PBE+D3 predicts that the (100) tetragonal ordered K0.4Na0.6Cl surface in I4/mmm, #139 (4.2 Å film) has an electron affinity of 1.71 eV.